DFT results

BEEF-vdW gives Hf2MoPt (No. 123) a bulk modulus of 171 GPa.
DFT-PBEsol gives Ru2YZn3 (No. 191) a bulk modulus of 141 GPa.
r²SCAN+D3(BJ) gives C4F4S3 (No. 2) a bulk modulus of 9 GPa.
MACE-MPA-0 (machine-learned potential) gives IrNiP (No. 129) a bulk modulus of 231 GPa.
SevenNet-0 (machine-learned potential) gives CaPb2S3 (No. 164) a bulk modulus of 52 GPa.
DFT-PBEsol predicts that Cu2LuMg (No. 225) has a bulk modulus of 83 GPa.
PET-MAD-S 1.6+D3(BJ) (machine-learned potential) predicts that At3Bi (No. 148) has a bulk modulus of 13 GPa.
DFT-r2SCAN gives Cu6Pb (No. 166) a bulk modulus of 101 GPa.
DFT-PBEsol gives Tl2S (dithallium sulfide) (No. 164) (remark: doubtful: it relaxed to a cell whose proportions differ from the given one's by over 8%) a bulk modulus of 20 GPa.
PET-OMAD-S (machine-learned potential) predicts that BaGeLi2S4 (No. 121) has a bulk modulus of 41 GPa.
MACE-MPA-0 (machine-learned potential) gives As3B5NP (No. 44) a bulk modulus of 154 GPa.
DFT-PBEsol gives ordered MnIn0.5Al0.5 (No. 123) a bulk modulus of 129 GPa.